Computed values

1. ordered WTe0.75S1.25, 2D form: r²SCAN (remark: doubtful: it includes the strain energy of another functional's geometry) formation energy -0.5 eV per atom
2. PtSe4Sn (space group P2/m), 2D form, number of layers: 1: rVV10 formation energy -0.2 eV per atom
3. K2TaNbO6 (space group R3m): MACE-MPA-0+D3(BJ) (machine-learned potential) formation energy -2.8 eV per atom
4. Nb3Cl8 (space group P-3m1), sheet, 1 layer: PBE+D3(BJ) formation energy -1.3 eV per atom
5. ordered Cd0.5Zn0.5O (space group P3m1): MACE-MPA-0 (machine-learned potential) formation energy -1.3 eV per atom
6. SnPt3S8 (space group P-3m1): PET-OMat-S+D3(BJ) (machine-learned potential) formation energy -0.5 eV per atom
7. Al2N3Ru (space group Pmmn): PET-OMAD-S (machine-learned potential) formation energy -0.7 eV per atom
8. Au3AgIn (space group P3m1): PBE formation energy -0.1 eV per atom
9. WMoTe4, sheet: PET-OMat-S (machine-learned potential) formation energy -0.2 eV per atom
10. As2I2MoTa (space group Cm): MACE-MPA-0 (machine-learned potential) (remark: doubtful: it includes the strain energy of another functional's geometry) formation energy 0.0 eV per atom
11. ordered Al0.75Ga0.25P (space group P-43m): PET-MAD-S 1.6 (machine-learned potential) formation energy -0.7 eV per atom
12. MoTaW (space group P3m1): PET-OMat-S (machine-learned potential) formation energy -0.1 eV per atom